As at the Al position in alpha-Al2O3 (charge -3, spin 1/2, about C1 symmetry, nucleus: Al with 6 O at 1.85 to 2.02 Å, 2.67 Å from the atom with the most spin) was studied in DD-PBE0 on HSE06 geometries (remark: this charge is never the stable one; the sign means little, as η is near 1), where its ²⁷Al quadrupolar coupling constant equals 3.58 MHz.